Simulation summary

- LiLa4CoO8 (Cmmm): r²SCAN+U average partial charge on lithium by Bader partitioning 0.89 e, average partial charge on lanthanum by Bader partitioning 2.11 e, average partial charge on cobalt by Bader partitioning 1.46 e, average partial charge on oxygen by Bader partitioning -1.35 e
- Mo2Ti (Fmmm): DFT-r2SCAN average partial charge on titanium by Bader partitioning 0.94 e, average partial charge on molybdenum by Bader partitioning -0.47 e
- ZrPd3Zn2 (P4/mmm): DFT-r2SCAN average partial charge on zirconium by Bader partitioning 1.38 e, average partial charge on palladium by Bader partitioning -0.76 e, average partial charge on zinc by Bader partitioning 0.45 e
- YMgPd2 (Fm-3m): DFT-r2SCAN average partial charge on yttrium by Bader partitioning 1.71 e, average partial charge on magnesium by Bader partitioning 1.53 e, average partial charge on palladium by Bader partitioning -1.62 e
- AuFr2As (Cmcm): r²SCAN+rVV10 average partial charge on francium by Bader partitioning 0.71 e, average partial charge on gold by Bader partitioning -0.56 e, average partial charge on arsenic by Bader partitioning -0.85 e
- Co2Ta3Hf (Fmm2): DFT-r2SCAN average partial charge on hafnium by Bader partitioning 1.23 e, average partial charge on tantalum by Bader partitioning 0.50 e, average partial charge on cobalt by Bader partitioning -1.37 e
- YbCu4Cd (F-43m): DFT-r2SCAN average partial charge on ytterbium by Bader partitioning 1.36 e, average partial charge on copper by Bader partitioning -0.32 e, average partial charge on cadmium by Bader partitioning -0.06 e
- PdHg2Rb2Br2Cl6 (C2/m): r²SCAN+rVV10 average partial charge on rubidium by Bader partitioning 0.87 e, average partial charge on mercury by Bader partitioning 0.82 e, average partial charge on palladium by Bader partitioning 0.65 e, average partial charge on bromine by Bader partitioning -0.40 e, average partial charge on chlorine by Bader partitioning -0.54 e